Within EAM (force field), the Al₃Co₄Ta (100) surface (I4/mmm, tetragonal) (t_film = 4.1 Å) is found to have a surface energy per unit area of 1.44 J/m2.

A (0001) slab of sodium manganese trichloride (NaMnCl₃) (R3̄, rhombohedral) (t_film = 12.3 Å) was studied in DFT (LDA) (remark: doubtful: it includes the strain energy of another functional's geometry), where its surface energy per unit area equals 0.14 J/m2.